First-principles data

compound & symmetry & system & theory & E$_{vac}$ − E$_{F}$ [eV] \\
\hline
Rh$_{8}$Nb(001) surface & I4/mmm & 3.8 Å slab & DFT (PBEsol) & 5.06 \\